DFT results

ordered Ga₀.₂₅Al₀.₇₅N (#6) | GGA-PBEsol | static relative permittivity: 9
Zr2WSiO8 (R3m), +2.25% uniaxial strain along [0001], other dimensions held | r²SCAN | energy relative to the unstrained structure: 5.624 meV/atom | uniaxial stress σ (positive in tension): 3.316 GPa